{"formula": "amorphous indium zinc oxide with an atomic In:Zn ratio of 1:3", "case": "O atom (of those within 4 Å) whose 1s level changes most at an O vacancy holding one H (charge -1; with two electrons trapped on metals)", "xc": "DFT (r2SCAN)", "remark": "such values missed their lab check; a learned potential made the glass; most sites may ionize in a larger cell; some sites aren't minima in HSE06; some sites include a lasting rearrangement of the glass; most sites are probably less stable than at charge +1", "¹⁷O C_Q magnitude (mean of 27 sites) [MHz]": 3.43, "minimum magnitude of the ¹⁷O quadrupolar coupling constant C_Q over 27 sites [MHz]": 1.11, "highest absolute value of C_Q(¹⁷O) across 27 sites [MHz]": 5.91, "1σ spread in the magnitude of C_Q(¹⁷O) across 27 sites [MHz]": 1.33, "mean magnitude of the ¹⁷O quadrupolar coupling constant C_Q over the 3 sites coordinated by 2 In and 2 Zn [MHz]": 1.90, "mean magnitude of the ¹⁷O quadrupolar coupling constant C_Q over the 6 sites coordinated by 1 In and 2 Zn [MHz]": 4.93}
{"formula": "amorphous In-Ga-Zn oxide (In:Ga:Zn = 1:3:6)", "case": "O atom (of those within 4 Å) whose 1s level changes most at an O vacancy (charge +2)", "xc": "LAK on r2SCAN geometries", "remark": "such values missed their lab check; a learned potential made the glass; some sites aren't minima in HSE06; most sites include a lasting rearrangement of the glass", "mean magnitude of the ¹⁷O quadrupolar coupling constant C_Q over the 3 sites coordinated by 1 Ga and 2 Zn [MHz]": 4.09, "mean magnitude of the ¹⁷O quadrupolar coupling constant C_Q over the 6 sites coordinated by 1 Ga and 3 Zn [MHz]": 2.45, "mean ¹⁷O abs(C_Q), 4 sites bonded to 1 In, 1 Ga and 1 Zn [MHz]": 4.36, "mean ¹⁷O abs(C_Q), 7 sites bonded to 1 In, 1 Ga and 2 Zn [MHz]": 2.51, "mean magnitude of the ¹⁷O quadrupolar coupling constant C_Q over the 3 sites coordinated by 1 In and 3 Zn [MHz]": 2.07, "mean ¹⁷O abs(C_Q), 3 sites bonded to 4 Zn [MHz]": 2.39}
{"formula": "underdense amorphous InGaZnO₄ of density 5.24 g/cm³", "case": "O atom (of those within 4 Å) whose 1s level changes most at an O vacancy holding one H (charge -1; with two electrons trapped on metals)", "xc": "LAK on r2SCAN geometries", "remark": "such values missed their lab check; a learned potential made the glass; some sites may ionize in a larger cell; some sites include a lasting rearrangement of the glass; most sites are probably less stable than at charge +1", "mean magnitude of the ¹⁷O quadrupolar coupling constant C_Q over the 4 sites coordinated by 2 In and 1 Ga [MHz]": 4.71, "mean magnitude of the ¹⁷O quadrupolar coupling constant C_Q over the 4 sites coordinated by 2 In and 2 Zn [MHz]": 2.33, "mean ¹⁷O abs(C_Q), 5 sites bonded to 1 In, 1 Ga and 1 Zn [MHz]": 4.39}
{"formula": "In-Ga-Zn oxide (amorphous, 4:1:1 metal atomic ratio)", "case": "O atom (of those within 4 Å) whose 1s level changes most at an O vacancy (charge +2)", "xc": "LAK on r2SCAN geometries", "remark": "such values missed their lab check; a learned potential made the glass; some sites include a lasting rearrangement of the glass", "¹⁷O C_Q magnitude (mean of 31 sites) [MHz]": 3.44, "minimum magnitude of the ¹⁷O quadrupolar coupling constant C_Q over 31 sites [MHz]": 0.89, "highest absolute value of C_Q(¹⁷O) across 31 sites [MHz]": 5.90, "1σ spread in the magnitude of C_Q(¹⁷O) across 31 sites [MHz]": 1.39, "mean magnitude of the ¹⁷O quadrupolar coupling constant C_Q over the 5 sites coordinated by 2 In and 1 Ga [MHz]": 4.81, "mean ¹⁷O abs(C_Q), 4 sites bonded to 2 In, 1 Ga and 1 Zn [MHz]": 2.70}